Simulation summary

Task: estimate the RPBE//r²SCAN+rVV10 result for the reaction C2H4(g) → C2H4* (addition to dangling bonds; one C atom bonds to each site) at the two atoms of one dimer (bare Ge and bare Ge) on otherwise Cl-covered Ge(001)-2×1 (2.56 nm² cell) (remark: not checked against measurements).
Answer: adsorption energy before reaction (negative if bound) -0.32 eV and reaction energy (from the separated reactants to the product) -0.80 eV

Task: estimate the r²SCAN+rVV10 result for the reaction O-AlEt2* + O3 → O-AlEt(CH2CH2-OOOH)* (oxidant's insertion; following O-H* + AlEt3 → O-AlEt2* + C2H6; the grafted Al is bonded to one O and one OH of the surface) on alpha-cristobalite SiO₂ (101) surface, single silanol coverage 4.9 /nm² (1.63 nm² cell) (remark: not checked against measurements; a structure isn't fully relaxed; an electron probably moves on adsorption; its electronic state is in doubt; the surface has already gained unpaired spins).
Answer: adsorption energy before reaction (negative if bound) -1.71 eV

Q: What does HSE06-D3(BJ)//r²SCAN+rVV10 give for the ligand transfer F* + Ga(NMe2)3 → NMe2* + GaF(NMe2)2, which hands NMe2 to a top Si atom (originally bonded to 3 N and 1 F) on β-Si₃N₄(0001) with F and NH coverages of 6.0 and 6.0 nm⁻², respectively (1.50 nm² cell) (remark: not checked against measurements)?
A: The adsorption energy before reaction (negative if bound) is -0.75 eV, the reaction energy (from the separated reactants to the separated products) is 0.17 eV, the reaction energy (from the separated reactants to the adsorbed products, before desorption) is -0.39 eV and the desorption energy of the gaseous product is 0.55 eV.